Simulation summary

α-cristobalite SiO2(101) with 2.4 OSiMe3 and 2.4 OH per nm², C atom (in C3H6O2; bonded to 3 H and C) of reacted EtCOOH (turned into C4H9O2 (with CH3 from the slab, on Si)), coverage 0.61 per nm² / r2SCAN on r2SCAN+rVV10 geometries (remark: one of several forms of this termination; other products may be lower) / atoms-in-molecules (AIM) charge on C in the ground state 0.01 e / Q_Bader of C (final state, incl. core-hole charge) -1.12 e / Bader electrons gained by the adsorbate upon core-hole creation (overestimates the charge transfer) 0.12